harmonic transition-state theory on rev-vdW-DF2 predicts that the loss of one H atom from adsorbed CH3NCH2 to the Pt(111) surface, leaving CH2NCH2* and H* (remark: this method missed its lab check on barriers) has a log10 kf(200 °C) in s⁻¹ of 6.7, a log10 kf(300 °C) in s⁻¹ of 7.9, a log10 kf(400 °C) in s⁻¹ of 8.7, a lg(k_rev/s⁻¹) at 300 °C, site-normalised, unit coverages of 6.7 and a common logarithm of the reaction probability per molecule striking the surface from the gas at 300 °C of 0.0.

r2SCAN meta-GGA predicts that Ga diffusing interstitially in ZrSi2 (Cmcm) (axes c < a < b) has a net atomic charge of Ga from Bader analysis, lowest-energy state of -0.28 e, a Ga magnetic moment in the lowest-energy configuration of 0 μ_B, a ground-state relaxation volume of 16.5 Å^3, a closest Ga-Si contact in the lowest-energy structure of 2.35 Å and a closest Ga-Zr contact in the lowest-energy structure of 2.66 Å.

ωB97X-V gives the transition state for gas-phase oxidative addition of SiH2Cl2 to RuCl2(CO)2 to give Ru(SiH2Cl)Cl3(CO)2 (triplet path) a breaking Si–Cl bond length of 2.61 Å, a Mayer bond order for the Si-Cl bond being cleaved of 0.37, a r_Ru–Si (forming bond) of 2.58 Å, a BO_Mayer(Ru–Si) of the forming bond of 0.56, a r_Ru–Cl (forming bond) of 2.34 Å and a BO_Mayer(Ru–Cl) of the forming bond of 0.80.

DD-PBE0 predicts that F_O in amorphous In-Ga-Zn-O (In:Ga:Zn = 5:1:6) (at an O site originally bonded to In at 2.03 Å, Zn at 2.05 Å, In at 2.09 Å, Zn at 2.44 Å) (remark: a learned potential made the glass; not checked against measurements; one site in one model) has a Fermi level, counted upwards from the conduction band minimum, at which the ion takes two electrons and parts into a neutral O vacancy and a distant ion (charge +1) of 0.04 eV.

r2SCAN+rVV10 gives an O vacancy in the near-interface region of SiO2 on polar-face GaN (2.8 Å into the amorphous SiO2 from interface 2, the N face, (000-1), of GaN against SiO2, total charge 0, reaction: Si-Si + H2 → Si-H + H-Si) (remark: one path at one site in one model; not checked against measurements) a forward energy barrier of 1.10 eV, a backward barrier of 2.76 eV and an energy of the final state relative to the initial state of -1.66 eV.

LAK on r2SCAN geometries gives an In atom (neighbours O at 2.05, 2.21 and 2.24 Å; H at 1.85 Å; nearest metal Ga at 3.03 Å; 1.69 Å from the defect) at an O vacancy with one H 2.2 Å away (charge 0; as H on metal; the missing O was bonded to 2 In and 1 Ga; the metals nearest to the vacant site are In at 1.7 Å, Ga at 1.9 Å, In at 2.9 Å, Zn at 3.2 Å and In at 3.4 Å) in amorphous mixed oxide of indium, gallium and zinc in the atomic proportions 3:1:1 (remark: not checked against measurements; a learned potential made the glass; it may ionize in a larger cell; the isotropic part lacks core polarization; this form is never the stable one in HSE06) an isotropic ¹¹⁵In HFCC of 1128 MHz, a ¹¹⁵In hyperfine interaction along the principal axis of weakest coupling of 1067 MHz, a principal ¹¹⁵In hyperfine coupling constant of intermediate magnitude of 1080 MHz and a principal value of A(¹¹⁵In) with the largest magnitude of 1237 MHz.

r2SCAN on HSE06 geometries gives a defect pair of a Mg-for-Al substitution and a Mg-for-Al substitution in alpha-Al2O3 (charge +1, spin 3/2, about C1 symmetry, nucleus: O with 4 Al at 1.87 to 2.04 Å, 2.49 Å from the atom with the most spin) (remark: the ground state is unsure) an eQV_zz/h at the ¹⁷O nucleus of -1.26 MHz and a local spin population from Voronoi analysis of 0.173 electrons.

r2SCAN meta-GGA gives an O atom (bonded to 4 In; 3.67 Å from the defect) at interstitial H (charge -1; as a hydroxyl; nearest metals In at 2.4 Å, In at 2.7 Å, In at 2.7 Å, In at 3.3 Å and In at 3.4 Å) in amorphous In-Zn-O with In:Zn = 2:1 (remark: not checked against measurements; a learned potential made the glass; it may ionize in a larger cell; metals trap two of the electrons, and in HSE06 such forms are almost never as stable as charge +1; without the cell's charged background, about 0.2 eV higher per unit of positive charge; with the core hole its sign may differ) a ΔEB(O 1s, initial state) with respect to the pristine-film O average of -0.13 eV and a defect-induced initial-state shift in the O 1s binding energy of the same atom of 0.07 eV.

r2SCAN+rVV10 predicts that an isolated Co adatom on Cu(111) whose top layer contains Pd at a fraction of 1/4 (remark: the added element's arrangement is assumed) has a shortest distance to an Cu atom at the transition state of the lowest-barrier hop of 2.32 Å, an adatom z coordinate at the saddle point of the easiest hop, with the clean surface's topmost atom at z = 0 of 1.86 Å, a QTAIM (Bader) charge at the saddle point of the lowest-barrier hop of 0.29 e and a magnitude of the adatom's Hirshfeld spin moment at the transition state of the lowest-barrier hop of 2.26 μ_B.

rev-vdW-DF2 predicts that solid Ti(iPr-amd)(C5Me5)(Et) (molecular crystal, space group P21/c, 8 formula units per primitive cell) has a ρ of 1.150 g/cm3 and a unique-axis cell parameter of 16.809 Å.

r2SCAN on HSE06 geometries predicts that a Co-for-Si substitution in 3C-SiC (3C polytype, charge 0, spin 1/2, about Cs symmetry, nucleus: Si with 4 C at 1.88 to 1.90 Å, 3.08 Å from the atom with the most spin, mean of 2 alike, the lower in isotropic coupling's size of 2 such) (remark: the isotropic part lacks core polarization) has a Si-29 contact hyperfine constant of -5.86 MHz and a ²⁹Si dipolar hyperfine coupling T (A∥ = a_iso + 2T) of -0.48 MHz.

RPBE ΔSCF on r2SCAN+rVV10 geometries predicts that an O atom (in CO2; bonded to C; accepting 2 H bonds from N) of reacted CO2 (turned into CHNO2 (with NH from the slab, on Ti)) on NH-terminated TiN(111) (1 ML of NH on the sites of the next N layer) (coverage 1.08 per nm²) (remark: its lab check passed, but had no case like this; an idealized termination; other products may be lower) has an O 1s binding energy (referenced to the Fermi level, calibrated to one measured line) of 530.81 eV.